Simulation summary

According to r²SCAN, Na$_{2}$Ca$_{2}$AsP (P-4m2, no. 115) has a ρ$_{calc}$ of 2.410 g/cm³, an average nearest-neighbor distance of 2.948 Å, a mean P–neighbor distance (8 nearest neighbors) of 2.948 Å and a mean As–neighbor distance (8 nearest neighbors) of 2.974 Å.
According to PET-OMAD-S (machine-learned potential), Y$_{4}$Sn$_{2}$N (I4/mmm, no. 139) has a formation energy of -1.13 eV atom⁻¹.
At the PBEsol level, Cd3MgS2Se2 (R3m) shows a lowest q = 0 optical phonon frequency ν$_{opt}$ (minus sign if imaginary) of 30.59 cm-1.
At the PET-OMat-S (machine-learned potential) level, Co$_{4}$Ir$_{2}$Ni$_{3}$ (C2/m, no. 12) shows a Voigt–Reuss–Hill shear modulus of 105.8 GPa, a Young's modulus (Voigt–Reuss–Hill average) of 255.8 GPa, a highest Gamma-point phonon wavenumber of the calculated cell of 255.5 cm-1, a mixing energy relative to Ir$_{2}$Ni and Co$_{2}$Ni in the P-3m1 structure of 18.04 meV per atom, a Poisson's ratio ν$_{H}$ in the Hill approximation of 0.209 and a polycrystalline longitudinal sound velocity of 4.789 km/s.
At the MACE-MPA-0 (machine-learned potential) level, CsLiCdO$_{2}$ (C2/m, no. 12) shows a lowest q = 0 optical phonon frequency ν$_{opt}$ (minus sign if imaginary) of 28.88 cm-1.
According to HSE06, Be$_{2}$Mg$_{2}$OTe$_{3}$ (P-4m2, no. 115) has a formation energy of -0.73 eV atom⁻¹.
At the HSE06 level, Fr$_{2}$K$_{4}$I$_{4}$BrCl (Cm, no. 8) shows a calculated band gap E$_{g}$ of 4.57 eV.
At the PBEsol level, Sb$_{3}$GaN$_{2}$As$_{2}$ (Cmm2, no. 35) (remark: without LO-TO splitting) shows a top zone-centre optical mode of 540 cm-1.
According to r²SCAN, L12 TaIr3 (Pm-3m) (at 2 GPa) (remark: without LO-TO splitting) has a top zone-centre optical mode of 180 cm-1.
According to SevenNet-l3i5 (machine-learned potential), LuAg$_{2}$In (I4/mmm, no. 139) has a V/N of 20.8 A^3/atom.
According to PBEsol, ZnIn$_{2}$SnO$_{6}$ (R3, no. 146) (+1.2% [0001] uniaxial strain) has a lowest q = 0 optical phonon frequency ν$_{opt}$ (minus sign if imaginary) of 106.2 cm-1.
As measured, unstrained Ni5Al3 (Cmmm) has a density of 6.7 g/cm³. At the r²SCAN level, Ni$_{5}$Al$_{3}$ (Cmmm, no. 65) ((100) plane strained biaxially by -1%) shows an a-axis length of 6.676 Å, a unit-cell parameter b of 7.317 Å, a unit cell dimension c of 3.688 Å, a ρ$_{calc}$ of 6.902 g/cm³, an average nearest-neighbor distance of 2.429 Å and a shortest Ni nearest-neighbour distance of 2.377 Å.
According to r²SCAN, Au$_{2}$CuAl$_{3}$ (P-3m1, no. 164) has a mean density of states in a window of roughly ±0.2 eV centred on E$_{F}$ of 0.237 states/eV per atom.
At the HSE06 level, Mg$_{2}$ZnN$_{2}$ (I4/mmm, no. 139) (+1% [100] uniaxial strain) shows a calculated band gap E$_{g}$ of 1.28 eV.
According to r²SCAN, CsC$_{2}$O$_{2}$ (C2/m, no. 12) (-1.2% [010] uniaxial strain) has a V/N of 18.8 A^3/atom.
At the SevenNet-0 (machine-learned potential) level, Sc6Sn2N (Fm-3m) shows a lowest q = 0 optical phonon frequency ν$_{opt}$ (minus sign if imaginary) of 60.97 cm-1.